Calculated properties

formula & symmetry & system & theory & remark & result \\
\hline
α-cristobalite SiO₂(101) with a single-silanol density of 4.9 nm⁻² & - & reaction In-O-H* + SiMe3(NMe2) → In-O-SiMe3* + HNMe2 (next cycle's ligand exchange; following O-H* + InMe3 → O-InMe2* + CH4 and then O-InMe2* + H2O → O-InMe(OH)* + CH4 and then O-InMe(OH)* + H2O → O-In(OH)2* + CH4; the grafted In is bonded to one O and one OH of the surface), 1.63 nm² cell & r²SCAN+rVV10 & the saddle covers only a later part of the step; the starting surface has a lower form & zero-point correction to the activation barrier (from the adsorbed state) 0.00 eV; zero-point correction to the transition-state energy (relative to the separated reactants) -0.01 eV \\
missing In atom near the HfO₂/InAs(001) interface, In-terminated on the InAs side & - & 6.7 Å into the InAs from interface 2, the lower cation-terminated (001) face of InAs against HfO2, at a site bonded to 4 As & r2SCAN & one site in one model; shallow levels aren't counted; the defect moves or rebonds away from this site & stable charge across the gap of InAs 1 e \\
reaction Ru(dmpd)2* → Ru(CH3C(CH)CHC(CH2)CH3)(dmpd)* + H* on Ru(10-15) precovered with 11.8 H per nm² & - & 1.69 nm² cell, dmpd: 2,4-dimethylpentadienyl & optB88-vdW//rev-vdW-DF2 & the same calculation in rev-vdW-DF2 missed its lab check on clean surfaces' barriers & energy of the transition state relative to the gas-phase reactant -2.01 eV \\
C & Fd-3m & Mg on C's site next to S on C's site, charge +1, spin 1/2, about C3v symmetry, nucleus: C with 4 C at 1.47 to 1.57 Å, 1.47 Å from the atom with the most spin, mean of 6 alike & r²SCAN on HSE06 geometries & - & net spin on the atom (in its Voronoi cell) -0.002 electrons \\
regular O atom (as a self-trapping site) near the interface of amorphous Al2O3 on amorphous InGaZn4O7 & - & 1.8 Å into the amorphous Al2O3 from interface 1, at a site bonded to 2 Al, Fermi level at the VBM of amorphous InGaZn4O7 & HISS & one site in one model; not checked against measurements & formation energy from the neutral site as built (charge 0) 0.00 eV \\
Mg3CdTe4 & P-43m & Cr on Mg's site, an ordered alloy & r²SCAN+rVV10 with HSE06 band edges & a charge may not be stable; this method missed its lab check & highest stable charge 2 e \\
adsorbate-free Ta(110) & - & surface Ta atom (bonded to 10 Ta, and to 3 O of the adsorbate; 0.3 Å above the adsorbate-free surface's top heavy atom) beside reacted RuO4 (split into ORu (on Ta) and 3 × O (on Ta)), coverage 0.81 per nm² & r²SCAN ΔSCF on r²SCAN+rVV10 geometries & its lab check passed, but had no case like this; other products may be lower & core-level Ta 4f7/2 binding energy (from the Fermi level, calibrated to one measured line) 23.40 eV; core-level Ta 4f7/2 binding-energy shift (relative to the substrate's own line) 1.83 eV; initial-state part of the Ta 4f7/2 shift (relative to the substrate's own line) 1.88 eV; final-state (screening) part of the Ta 4f7/2 shift (relative to the substrate's own line) -0.05 eV \\
amorphous In-Ga-Zn oxide (In:Ga:Zn = 2:1:3) & - & In atom (neighbours O at 2.15, 2.18, 2.20 and 2.21 Å; H at 1.74 Å; nearest metal Zn at 3.00 Å; 1.74 Å from the defect) at an O vacancy holding two H (charge 0; as two H on metals; the missing O was bonded to 4 In; nearest metals In at 2.2 Å, In at 2.3 Å, In at 2.4 Å, In at 2.8 Å and Zn at 3.0 Å) & r2SCAN & such values missed their lab check, which had only other elements; a learned potential made the glass & quadrupole coupling C_Q of ¹¹⁵In -286 MHz; field-gradient asymmetry η 0.81 \\
aluminum-doped rocksalt Zn₀.₆₇Mg₀.₃₃O, dopant site fraction 8.33%, compensating cation-vacancy site fraction 4.17% & - & stress-free, one quasi-random Zn26Mg16Al4O48 cell & HSE06 on r²SCAN+rVV10 geometries & this method missed its lab check & theoretical band gap (counting any defect levels) 3.76 eV \\
ZB InP & - & Cu_In defect, net spin 1 μB at charge -1 and 0 μB at charge -2 & DD-r²SCAN & such values missed their lab check & relaxation energy (charge -1, from the geometry of charge -2) 0.11 eV; Huang Rhys factor (charge -1, from the geometry of charge -2) 7.4; effective phonon energy (charge -1, along the -1/-2 configuration coordinate) 13 meV; relaxation energy (charge -2, from the geometry of charge -1) 0.12 eV; Huang Rhys factor (charge -2, from the geometry of charge -1) 7.7; effective phonon energy (charge -2, along the -1/-2 configuration coordinate) 13 meV \\
Ni₂Al₃ & P3̄m1, No. 164 & vacancy-assisted Cd migration, starting from Cd on Ni's site and a vacancy of Ni, whose lowest pair has Cd moved to Al's site & r2SCAN & not checked against measurements; the host rearranges differently round the pair and the lone vacancy & solute-vacancy binding energy (positive if they attract) 0.31 eV \\
gas-phase dissociative ionization e⁻ + Co(CO)(NO)(thf) → Co(CO)(thf)⁺ + NO + 2 e⁻ & - & thf: tetrahydrofuran & PBE0-D3(BJ)//ωB97X-D3(BJ) & not checked against measurements; the double hybrid and the other functionals disagree & thermochemical threshold energy at 0 K 7.47 eV \\
Ge & Fd3̄m, No. 227 & Si_Ge at a Lomer edge dislocation, Burgers vector 1/2⟨110⟩, line along ⟨110⟩, glide plane (001), core structure: 5/7 ring, one defect per 16.1 Å of line & dielectric-dependent r²SCAN hybrid on r²SCAN geometries & the same calculation in r2SCAN missed its lab check in Si; an electronic state is unsure; the crystal between the cell's cores is strongly sheared & binding energy to the dislocation (positive if they attract, charge 0) 0.16 eV \\
O/Ir(111) at θ = 1/4 ML, fcc hollow sites, (2×2) & - & band of the C-H stretch of CH bonded to two C and Ir (the lower in wavenumber of 2 such; one mode per cell) at the reacting site after the step RuCp2 → Ru(C5H5)* + C5H5*, 1.0 nm² cell & rev-vdW-DF2 & such values missed their lab check in r2SCAN+rVV10; the product may have lower forms & harmonic wavenumber 3038 cm-1 \\
rutile TiO2 with 1 Bi for Ti and 1 F for O in 16 formula units & - & lowest arrangement found, stress-free, space group P1, the ideal rutile cell's axes a ≤ b, single domain at 0 K and fixed strain & PBEsol & the same calculation in r2SCAN+rVV10 missed its lab check; the rutile cell can't hold a distortion that may lower it; a very soft mode makes the permittivity uncertain along one axis; functionals disagree on whether it's polar; the cell is polar, so this may be a frozen ferroelectric's response; undoped rutile TiO2 comes out much too soft & lowest principal static permittivity 38.5; middle principal static permittivity 280; highest principal static permittivity 394 \\
unsupported (010) nanosheet comprising 6 cationic layers of orthorhombic Pca21-ZrO₂ & - & polar axis c, with 2 × (O added as a peroxide) on each face per 27 Å² cell & r²SCAN on r²SCAN+rVV10 geometries & not checked against measurements; the bare film is only metastable & energy change from the bare film (per O added as a peroxide, taking up O2, negative if favorable) 0.168 eV \\
bixbyite In2O3 & Ia-3 & N on O's site next to Ti on In's site, charge +1, spin 1/2, on the In site with 6 O at a mean 2.19 Å, about C1 symmetry, nucleus: O with 4 In at 2.14 to 2.23 Å, 2.87 Å from the atom with the most spin & r²SCAN on HSE06 geometries & this charge is never the stable one & quadrupole coupling eQVzz/h of ¹⁷O 1.16 MHz; net spin on the atom (in its Voronoi cell) 0.033 electrons \\
interstitially incorporated O close to where an amorphous Al₂O₃ film meets bixbyite-phase In₂O₃(001) & - & 0.0 Å into the amorphous Al2O3 from interface 2, bonded to 1 Al + 1 In + 1 O at charge +2, bonded to 4 In at charge -2 & HSE06 & one site in one model & net spin moment (charge state +2) 0.00 μB; length of the O atom's shortest bond, to O (charge state +2) 1.441 Å; intrinsic atomic orbital (IAO) charge of the O atom (charge state +2) -0.45 e \\
wurtzite ZnO & - & (S_O + Ag_Zn) complex, charge 0, nearly C3v symmetry, local vibrational mode: the 2nd highest of 3, in a phonon gap & r2SCAN & its lab check passed, but had no case like this & isotope shift of the harmonic wavenumber (³⁴S in place of ³²S at the defect's S) -7.5 cm-1 \\
amorphous InGaZnO_x (In/Ga/Zn molar ratio 2/3/1) & - & Ga atom (bonded to 4 O; 2.95 Å from the defect) at an O vacancy (charge +2; the missing O was bonded to 2 In and 2 Ga; nearest metals Ga at 2.2 Å, In at 2.4 Å, In at 2.5 Å, Ga at 3.0 Å and Ga at 3.3 Å) & HSE06 on r²SCAN geometries & such values missed their lab check; a learned potential made the glass & quadrupole coupling C_Q of ⁷¹Ga 22.7 MHz \\
SiH₃SiHSiH₃ on Mo₃Si(110) with Si termination and an Cl precoverage of 8.9 per nm² & - & 1.35 nm² cell & RPBE//rev-vdW-DF2 & the same calculation in rev-vdW-DF2 missed its lab check on clean surfaces; the layer rearranges into a higher form than its reference, and a lower one may exist; an adsorbate has partly split & change in adsorption energy from the clean surface (positive if weaker) 3.47 eV \\
Ni₂Si & Pnma, No. 62 & bound P–vacancy pair, with the vacancy on the Ni site,, the lowest of the inequivalent Ni sites, P next to 8 Ni, one Si atom moved from its own site to a site of Ni & r2SCAN & rough, from a coarse k-mesh & relaxation volume 3.2 Å³ \\
α-Al₂O₃ & R3̄c, No. 167 & Rh_Al defect, charge -1, spin 1/2, about C1 symmetry, nucleus: O with 3 Al at 1.78 to 1.93 Å and 1 Rh at 2.21 Å, 2.21 Å from the atom with the most spin & HSE06 & - & net p spin on the atom (in its PAW sphere) 0.074 electrons \\
ferroelectric LiNbO3 & R3c & K on Li's site & HSE06 & this charge state isn't settled & distance from the K atom to its nearest neighbour, O (charge -1) 2.31 Å; displacement of the K atom from the lattice site (charge -1) 0.52 Å \\
single O atom inserted into amorphous TaB₂ & - & in one cell, at the highest saddle of the easiest endless path, with nearby atoms Ta 1.98, Ta 2.00, Ta 2.04, B 2.07, B 2.10 Å away & r2SCAN & a learned potential made the glass; no mode is imaginary here, as the unstable one also moves the host & vibrational frequency of O in the fixed host (lowest of three modes) 77 cm⁻¹; vibrational frequency of O in the fixed host (middle of three modes) 545 cm⁻¹; vibrational frequency of O in the fixed host (highest of three modes) 681 cm⁻¹ \\
SnO & P4/nmm, No. 129 & litharge structure, in tension along [001], other stresses relaxed & r²SCAN+rVV10 & - & true tensile stress (at 1% tensile strain) 0.34 GPa; true tensile stress (at 2.5% tensile strain) 0.79 GPa; true tensile stress (at 5% tensile strain) 1.32 GPa; true tensile stress (at 5.6% tensile strain) 1.42 GPa; true tensile stress (at 6.2% tensile strain) 1.51 GPa; true tensile stress (at 7.5% tensile strain) 1.66 GPa \\
clean (101̄0) facet of AlN & - & etch step SOCl2(g) → Cl (on 1 Al) + SOCl (on 1 Al and 1 N), with the surface's Al-N formed, and Al-N parted (SOCl2 breaking its S-Cl bond), 0.93 nm² cell & rev-vdW-DF2//r²SCAN+rVV10 & not checked against measurements; a lower product lies off this path; crowded by its periodic images & reaction energy (from the separated reactants to the product) -4.51 eV \\
short-circuited Ru(0001)/Pca2_1-HfO₂(001)/Ru(0001) heterostructure & - & 8 cation planes thick, hcp Ru strained to fit the film, abrupt single-domain model, polarization counted from cubic fluorite & TASK on r²SCAN+rVV10 geometries & not checked against measurements; the electrode is strained by up to 6.4% & out-of-plane electric field in the film (negative if it opposes the polarization) 3.2 MV/cm \\
rock-salt TaC & Fm-3m & Pd on Ta's site & r2SCAN & not checked against measurements & relaxation volume 1.6 Å³; slope of the formation energy with tensile biaxial strain in the (001) plane -55 meV/%; slope of the formation energy with tensile strain under uniaxial stress along [100] -23 meV/% \\
clean (010) surface of β-Ga₂O₃ & - & surface Ga atom (bonded to 3 O, and to Cl of the adsorbate; 0.1 Å above the adsorbate-free surface's top heavy atom; Ga-O 1.82 to 1.91 Å, Ga-adsorbate Cl 2.22 Å) beside reacted HfCl4 (split into Cl3Hf (on Ga and O) and Cl (on Ga)), coverage 0.73 per nm² & PBEsol ΔSCF on r²SCAN+rVV10 geometries & its lab check passed, but had no case like this; the surface is metastable, as it has a lower form; other products may be lower & core-level Ga 2p3/2 binding-energy shift (relative to the substrate's own line) 0.69 eV \\
zirconium in place of an palladium atom in amorphous Pd₈₀Si₂₀ & - & mean over sites & RPBE on r²SCAN geometries & not checked against measurements; a learned potential made the glass & substitution energy (against bulk Zr and bulk Pd) -1.35 eV \\
clean GaP(110) & - & reaction NH3(g) → NH2* + H* (dissociative adsorption; NH2 goes to the Ga atom and H to the P atom) at two bonded surface atoms (bare Ga and bare P), 1.25 nm² cell & r²SCAN+rVV10 & charges from the smooth valence density & Bader charge of the reacting P atom at the transition state -0.69 e; Bader charge of the reacting Ga atom at the transition state 1.06 e; Bader charge of the reacting N atom at the transition state -1.29 e; Bader charge of the reacting H atom at the transition state 0.12 e \\